First-principles data

Task: estimate the DFT-r2SCAN result for orthorhombic silver bismuth oxide AgBiO3 in Pnn2.
Answer: E_form -0.57 eV per atom

Q: What does r2SCAN+rVV10 give for the (210) face of cubic ordered Cd0.25Zn0.75Te in P-43m?
A: The surface formation energy is 0.51 J m-2.

Task: estimate the DFT-r2SCAN result for tetragonal Nb3Ru intermetallic in P4/mmm.
Answer: V/N 16.8 Å³/atom

Task: estimate the DFT-r2SCAN result for the (11-20) surface of Hf5Sn4 in P63/mcm.
Answer: WF 4.02 eV